First-principles data

V4In2CN (space group P-3m1) | r2SCAN | bulk elastic modulus 165 GPa
Ba6PdAg5 (space group Cmmm, orthorhombic) | PBEsol | bulk elastic modulus 29 GPa
Mg8Ga2SnPb (space group I4/mmm, tetragonal) | r2SCAN | bulk elastic modulus 45 GPa
Cs2RbNa15As6 (space group P31m, trigonal) | PET-OMAD-S+D3(BJ) (machine-learned potential) | bulk elastic modulus 19 GPa
LiAgCuTaTe4 (space group P222) | PBEsol | bulk elastic modulus 17 GPa
CaPdAuGa2 (space group P4/nmm, tetragonal) | PBEsol | bulk elastic modulus 80 GPa
Sc3Ir2Co (space group P-3m1, trigonal) | r2SCAN | bulk elastic modulus 150 GPa
V8Au (space group I4/mmm) | MACE-MPA-0 (machine-learned potential) | bulk elastic modulus 168 GPa
Pt3Pd3Ge2Si (space group P-6) | SevenNet-l3i5 (machine-learned potential) | bulk elastic modulus 168 GPa
PbCdSnS3 (space group P3m1, trigonal) | PBEsol | bulk elastic modulus 68 GPa
Hf4InSn (space group P4/mcc, tetragonal) | PBEsol | bulk elastic modulus 118 GPa
W5As4 (space group I4/m, tetragonal) | PBEsol | bulk elastic modulus 187 GPa
Mo8Ru (space group I4/mmm, tetragonal) | PET-OMAD-S (machine-learned potential) | bulk elastic modulus 264 GPa
KNaTa2S6 (space group Cm, monoclinic) | PBEsol | bulk elastic modulus 36 GPa
SrPb3 (space group Pm-3m, cubic) | PET-OMAD-S (machine-learned potential) | bulk elastic modulus 37 GPa
RbNaTlBi (space group R3m) | MACE-MPA-0 (machine-learned potential) | bulk elastic modulus 10 GPa
AuCu3Sn2Bi2 (space group P3m1, trigonal) | PET-OMat-S (machine-learned potential) | bulk elastic modulus 68 GPa
Zr4NbC2N3 (space group R3m, rhombohedral) | PET-OMAD-S (machine-learned potential) | bulk elastic modulus 240 GPa
Y3AlSe2 (space group Immm, orthorhombic) | PET-MAD-S 1.6 (machine-learned potential) | bulk elastic modulus 64 GPa
LaPdGeP (space group P4/nmm) | PBEsol | bulk elastic modulus 89 GPa
tetragonal antiperovskite Li2HOCl | LDA | bulk elastic modulus 41 GPa
Ni2AgIn (space group P-3m1, trigonal) | PBEsol | bulk elastic modulus 124 GPa
Sc6As2SeS3 (space group C2, monoclinic) | PBEsol | bulk elastic modulus 99 GPa
HfTi3P2 (space group I4mm, tetragonal) | SevenNet-0 (machine-learned potential) | bulk elastic modulus 149 GPa